Calculated properties

| Compound | Space group | Functional | Result |
|---|---|---|---|
| monoclinic SrAg₃Al₃ | #11 | r2SCAN meta-GGA | states at the Fermi level per eV per atom of its element (Sr 4d) 0.52; states at the Fermi level per eV per atom of its element (Ag 4d) 0.040; states at the Fermi level per eV per atom of its element (Al 3p) 0.23 |
| orthorhombic La₂Pd₅Ga₄ | #69 | r2SCAN meta-GGA | nearest neighbours (Pd–Ga) 2.49 Å; nearest neighbours (La–Ga) 3.24 Å |
| C9H11IO3 | P-1 | r2SCAN+rVV10 | mean Bader charge (C) 0.26 e; mean Bader charge (H) 0.11 e; mean Bader charge (O) -1.19 e; mean Bader charge (I) 0.04 e |
| RbKF2 | R-3m | r2SCAN meta-GGA | energy above hull 5 meV/atom; cohesive energy 3.73 eV/atom; density 3.29 g/cm³ |
| tetragonal Ta₄MoFe | #123 | r2SCAN meta-GGA | plasma frequency 5.02 eV; rms Fermi velocity 5.32 ×10⁵ m/s; resistivity times mean free path 11.3 ×10⁻¹⁶ Ω m²; lowest plasma frequency 2.83 eV; highest plasma frequency 5.81 eV; resistivity times mean free path along best axis 8.31 ×10⁻¹⁶ Ω m² |
| orthorhombic CuTaO₃ | #62 | r2SCAN shifted to the HSE06 gap | refractive index at 589 nm (along a) 2.98; refractive index at 589 nm (along b) 2.81; refractive index at 589 nm (along c) 3.01 |
| orthorhombic Ca₂AgSi₃ | #70 | r2SCAN meta-GGA | bulk modulus 68 GPa |
| triclinic WNi₈Ir₂ | #2 | r2SCAN meta-GGA | resistivity times mean free path along worst axis 19.7 ×10⁻¹⁶ Ω m²; spin polarisation of current -2 % |